First-principles data

1. Y2Cr2O7 (I41/a): r²SCAN+U, with HSE06's ε∞ static dielectric constant 43.3
2. GaNb6Sn (Pm-3, cubic): r²SCAN+rVV10 spin polarisation of the current, negative for the minority spin -11 %, root-mean-square Fermi velocity 2.84 10⁵ m/s, lowest plasma frequency of any direction 3.74 eV, resistivity times mean free path 11.4 10⁻¹⁶ Ω m², resistivity times mean free path, along the best axis 11.4 10⁻¹⁶ Ω m², resistivity times mean free path, along the worst axis 11.4 10⁻¹⁶ Ω m²
3. AsN2Ti3 (P63/mmc, hexagonal): r²SCAN shear modulus 121 GPa, Young's modulus 305 GPa
4. BaCd2Mg9 (I41/amd, tetragonal): r²SCAN formation energy -0.14 eV per atom
5. Hg2MgSSe2 (Cmc21, orthorhombic): AMSET without the carriers' screening of phonons (r²SCAN's bands fitted to HSE06's, with spin-orbit coupling) mobility of holes at 900 K by AMSET 3 cm²/(V s), peak power factor with holes at 900 K by AMSET 6.6 μW/(cm K²), Seebeck coefficient with 10¹⁹ holes per cm³ at 900 K by AMSET 500 μV/K, peak figure of merit with holes at 900 K for an assumed lattice 0.43, mobility of holes at 900 K by AMSET along the second-best axis 3 cm²/(V s), rate at which polar phonons scatter holes in the pure crystal at 900 K 475.9 per ps
6. Cu2KNbSe4 (Ama2, orthorhombic): r²SCAN+rVV10 density 4.72 g/cm³, energy above competing phases -3 meV/atom, cohesive energy 4.18 eV/atom
7. GeRh3Y2 (R-3m, rhombohedral): r²SCAN formation energy -0.93 eV per atom
8. MgSc2O4 (Fd-3m): r²SCAN, of the electrons alone, at long wavelengths birefringence 0.000, refractive index 1.927
9. Ga4Mn (Im-3m, cubic): r²SCAN+DMFT at 600 K with a fixed double counting resistivity's change with a tenth of the assumed scattering rate 70 %
10. Ag2Ga2S3Se (C2, monoclinic): HSE06 calculated band gap 2.07 eV
11. Cr2GeSeO8 (Cmmm): r²SCAN+U calculated least direct gap 1.12 eV, calculated band gap with spin-orbit coupling 0.92 eV
12. BaO3Sr2 (P-3m1, trigonal): TASK calculated excess of the least direct gap over the band gap in TASK 0.00 eV
13. SSn4Te3 (Pmn21, orthorhombic): r²SCAN+rVV10 formation energy -0.30 eV per atom
14. B4Ti3 (Immm, orthorhombic): r²SCAN plasma energy in r2SCAN 4.07 eV, resistivity at 300 K of a square wire 8 nm wide in r2SCAN 15.8 μΩ cm, phonon-limited resistivity at 77 K by Ziman's formula in r2SCAN 0.44 μΩ cm, Drude lifetime of the electrons at 300 K in r2SCAN 22.7 fs, rise of the phonon-limited resistivity with temperature at 300 K in r2SCAN 0.505 % per K, ratio of the highest to the lowest resistivity by direction 2.27
15. Na3O4P (Pmn21, orthorhombic): r²SCAN volume 13.5 Å³ per atom
16. N2PtSr2 (I4/mmm, tetragonal): r²SCAN+rVV10 density 7.04 g/cm³, energy above competing phases 3 meV/atom, cohesive energy 4.71 eV/atom